An O atom (bonded to 2 In and 1 Zn; 3.80 Å from the defect) at an O vacancy holding two H (charge 0; as two H on metals; the missing O was bonded to 3 In and 1 Zn; nearest metals In at 1.9 Å, In at 2.5 Å, In at 2.5 Å, Zn at 2.6 Å and In at 3.6 Å) in In-Ga-Zn oxide (amorphous, 5:1:3 metal atomic ratio) was studied in HSE06 on r2SCAN geometries (remark: such values missed their lab check; a learned potential made the glass), where its ¹⁷O NMR quadrupolar coupling parameter C_Q equals 5.50 MHz.
Within HSE06 ΔSCF on r2SCAN+rVV10 geometries, an N atom (in C9H17HfN2O3; bonded to 2 C and Hf, and to Hf of the surface; one of 2 alike) of the adsorbed product of the step O-Hf(C5H5)(NMe2)2* + O3 → O-Hf(C5H5)(NMe2)(NMeCH2-OOOH)* (earlier: HfCp(NMe2)3 binds at O-H and loses NMe2 as HNMe2) on hydroxylated ($\bar{1}$11) surface of monoclinic HfO$_2$ with 2.3 terminal and 2.3 bridging OH groups per nm² (adsorption density 0.76 nm⁻²) (remark: not checked against measurements; the product may have lower forms) is found to have a N 1s core-level shift relative to N bonded to 2 C and one Hf in gas-phase CpHf(NMe2)3 of 0.29 eV.
Within optB88-vdW on rev-vdW-DF2 geometries, an ordered monolayer of the sulfonic acid C8H18O3S (R-SO3H → RSO3* + ½ H2, R = octyl) on bare Co(0001) (3.81 molecules per nm², 1 per cell) (remark: this kind of calculation missed its lab check; such changes were mostly too negative; noisy by about 0.05 eV) is found to have a work function change upon coating of -0.48 eV.
the reaction Al(acac)(CH3)2* → Al(CH3)2* + acac* on Ru(10-15) (acac: acetylacetonate) was studied in harmonic transition-state theory on optB88-vdW//rev-vdW-DF2 (remark: the same calculation in rev-vdW-DF2 missed its lab check on barriers; only an estimate, as no saddle converged; further bonds break past the saddle), where its log10 k$_f$(200 °C) in s⁻¹ equals 12.3, its log10 k$_f$(300 °C) in s⁻¹ equals 12.7, its log10 k$_f$(400 °C) in s⁻¹ equals 12.9, its log₁₀(k_−1/s⁻¹), reverse step, per site with θ = 1 for each reacting adsorbate, T = 300 °C equals 10.0 and its log10 of the reaction probability per gas-surface collision at 300 °C equals 0.0.
Within r2SCAN + dilute-defect thermodynamics, an Al$_\text{i}$ center in Zr$_4$Al$_3$ [P6/mmm, hexagonal] (Al-Al split interstitial at an Al site, axis close to ⟨112⟩) (remark: not checked against measurements; uses lower magnetic states in which it wasn't relaxed) is found to have an apparent defect formation energy at 300 °C, stoichiometric composition of 4.42 eV, an E$_f$^eff (300 °C, 0.2 at.% excess Al) of 3.51 eV and an E$_f$^eff (300 °C, 0.2 at.% excess Zr) of 5.33 eV.
Within r2SCAN, a Ga atom (neighbours O at 1.84, 1.86, 2.01 and 2.13 Å; H at 1.65 Å; nearest metal Zn at 3.00 Å; 1.65 Å from the defect) at an O vacancy holding two H (charge +2; as one H on metal and a hydroxyl; the missing O was bonded to 2 In, 1 Ga and 1 Zn; nearest metals Ga at 1.7 Å, Zn at 2.2 Å, In at 2.3 Å, In at 2.3 Å and In at 3.7 Å) in amorphous InGaZnO4 (cooled at 270 K/ps) (remark: not checked against measurements; a learned potential made the glass; without the cell's charged background, about 0.2 eV higher per unit of positive charge; with the core hole its sign may differ) is found to have a ΔE$_B$(Ga 1s, initial state) with respect to the pristine-film Ga average of 0.80 eV and a ΔE$_B$(Ga 1s, initial state) with respect to the same site in the defect-free cell of 0.94 eV.
The reaction Hf(NMe2)4 → Hf(NMe2)3* + NMe2* (Hf(NMe2)4 = tetrakis(dimethylamido)hafnium) at a full inhibitor layer of HCOOH (bound by HCOOH → CHO2* + ½ H2; 6.7 per nm²) on clean copper (111) surface (supercell area 1.48 nm², p$_{gas}$ = 10 Pa) was studied in transition-state theory on r2SCAN+rVV10 (remark: not checked against measurements; a lower path may exist; the inhibitors move aside, over an unknown barrier; with estimated vibrations), where its log10 of the prefactor of the reaction from the adsorbed state in s⁻¹ at 250 °C equals 13.1 and its base-10 logarithm of the unimolecular rate constant from the adsorbed state in s⁻¹ at 250 °C equals 7.0.
interfacial Al in the Mo(110)/Ti-TiN(111) coincidence interface (Ti-terminated TiN) (1 solute per 0.98 nm², 14:13 surface unit cell match, twist angle 0.8°, TiN strain 0.2% and -2.7%) was studied in PBEsol (remark: the same calculation in r2SCAN missed its lab check; an idealized interface, with no sites tried inside the TiN), where its ΔW$_{sep}$ per solute atom (Rice-Wang), solute on the TiN fracture surface, negative for embrittlement equals 0.68 eV.
interstitial oxygen impurity at an asymmetric coincidence boundary (Σ33, 33.6°) with ($\bar{2}$ $\bar{1}$3 5)/($\bar{3}$ $\bar{3}$ 2) planes in bcc molybdenum (position 76 in the MLIP stability order of 90 sites (most stable = 1), coverage of 0.72 solute atoms per nm²) was studied in r2SCAN, where its minimum O–Mo separation equals 1.92 Å, its net atomic charge of the O solute from Bader analysis equals -1.25 e and its Voronoi atomic volume at the oxygen solute equals 10.9 Å³.
Within RPBE//PBE0-D3(BJ), the gas-phase reaction SiCl3N(CH3)2 → CH3NCH2 + SiHCl3 (remark: not checked against measurements) is found to have an enthalpy change for the reaction at 298 K of 114.5 kJ/mol.
Within ωB97M-V/SMD//B3LYP-D4, hydrolysis of the Si–N bond in the silicon nitride cluster model Si(NH$_2$)$_3$-N(SiH$_3$)$_2$ by water in aqueous solution (neat H₂O, associative path, 3 added explicit H₂O) (remark: this method missed its lab check) is found to have a G(reactant complex) − G(separated reactants) at 25 °C of 14.3 kJ/mol, a G(TS1) − G(separated reactants) for Si–O formation at 25 °C of 83.7 kJ/mol, a free energy of intermediate 1 (adduct) at 25 °C with respect to the separated reactants of 1.0 kJ/mol, a Gibbs free energy of the second intermediate (adduct) relative to the separated reactants at 25 °C of 56.6 kJ/mol, a ΔG‡ for Si-N bond cleavage via TS3 measured from the separated reactants at 25 °C of 64.7 kJ/mol and a Gibbs free energy of the product complex relative to the separated reactants at 25 °C of -43.6 kJ/mol.
Within HSE06, an As$_\text{i}$ center in zincblende GaAs (lowest-energy structure taken separately for each charge) is found to have a ΔE$_f$ (q = 0) at a hydrostatic volume change ΔV/V$_0$ = -1.5% of 180 meV and a formation energy at -1% strain under [110] uniaxial stress relative to the unstrained crystal, charge state 0, energetically most favourable orientation of 4 meV.